Computed values

When BaMgGa2Al in I-4m2 is calculated with r²SCAN, the ħω_p (intraband, unscreened) is 3.99 eV, the minimum Drude plasma frequency over polarization directions is 3.02 eV, the lowest plasmon frequency is 11.64 eV, the solar absorptance αs (opaque) is 44 %, the luminous transmittance of a 10 nm thick film is 21 % and the hyperbolic bandwidth is 0.00 eV. We ran r2SCAN+U on Li₂CdFeCl₆ in #1 and found that its conduction-band effective mass is 5.10 m0. We ran r²SCAN on SrPb₂IrO₆ in #14 and found that its average Bader volume of Sr is 16.5 Å³, its average Bader volume of Pb is 21.2 Å³, its average Bader volume of Ir is 10.7 Å³ and its average Bader volume of O is 13.4 Å³. We ran HSE06 on Bi₂ScAlO₆ in #14 and found that its calculated minimum direct energy gap is 3.84 eV, its calculated band gap with SOC is 3.14 eV and its calculated smallest direct gap including spin–orbit coupling (SOC) is 3.24 eV. We ran r²SCAN on Ga₂₃O₂₇N₅ in #1 and found that its conduction-band effective mass at 7° from [110] is 0.25 m0, its conduction-band effective mass at 7° from [11̄0] is 0.26 m0 and its electron effective mass me* at 5° from the (001) normal is 0.28 m0. We ran r²SCAN on fcc scandium dihydride and found that its average interband contribution to Im(ε) in the 800–2500 nm range is 0.21. When Sr3YFeO6 in R-3c is calculated with r2SCAN+U, the bulk/shear modulus ratio is 1.74, the compressional wave velocity is 6.11 km/s, the shear wave velocity is 3.49 km/s, the vm is 3.88 km/s, the θ_Debye is 475 K and the minimum lattice thermal conductivity κ_min is 1.2 W m-1 K-1. When CoPd₂Sn₆ in #14 is calculated with r²SCAN, the Co-site μ_spin magnitude (incl. SOC) is 0.73 μ_B.